r²SCAN+rVV10 with HSE06 band edges predicts that N on Te's site in SrCa3Te4 (Cmmm) (site 4i at 0 0.25 0) has an emission FWHM at 300 K for electron capture in charge state 0 of 0.41 eV.
r²SCAN with HSE06 band edges gives a V_P center in ordered GaSb₀.₅P₀.₅ (I-42d) an emission FWHM at 300 K for electron capture in charge state +1 of 0.33 eV.
r²SCAN with HSE06 band edges predicts that a P_Cr center in MgCrO₄ (Cmcm) (remark: further charges may be stable) has an emission FWHM at 300 K for electron capture in charge state 0 of 0.61 eV.
r²SCAN with HSE06 band edges gives a Ce_Ac center in AcSF (P4/nmm) an emission FWHM at 300 K for electron capture in charge state +1 of 0.43 eV.
r²SCAN with HSE06 band edges predicts that a Ce_Sc center in ScAlTeO₆ (P-31c) has a spectral width of the emission at T = 300 K (h⁺ capture, initial q = 0) of 0.65 eV.
HSE06 gives a Mgᵢ center in β-Si₃N₄ (remark: further charges may be stable) a spectral width of the emission at T = 300 K (h⁺ capture, initial q = +1) of 0.64 eV.
r²SCAN with HSE06 band edges predicts that a Cl_O center in Zr(PO₄)F (C2/c) (site 8f at 0.16 0.01 0.41) has a spectral width of the emission at T = 300 K (h⁺ capture, initial q = -1) of 0.88 eV.
r²SCAN with HSE06 band edges gives a Mo_V center in RbCu₂VS₄ (Ama2) (remark: further charges may be stable) a spectral width of the emission at T = 300 K (h⁺ capture, initial q = 0) of 0.28 eV.